DFT results

[rev-vdW-DF2] ScBN2 (Pmma, orthorhombic): minimum optical phonon frequency ω_min at the Γ point (imaginary modes negative) = -269.4 1/cm
[PBEsol] Ga3Al2As5 (I-4m2), +1% biaxial strain in the (001) plane: atomic volume = 23 Å³ per atom
[rev-vdW-DF2] Hg2STe (R3m) (remark: without LO-TO splitting): top zone-centre optical mode = 227 1/cm
[r2SCAN] HfVO4 (C2/m), +1.6% biaxial strain in the (001) plane: calculated VBM–CBM gap = 0.9 eV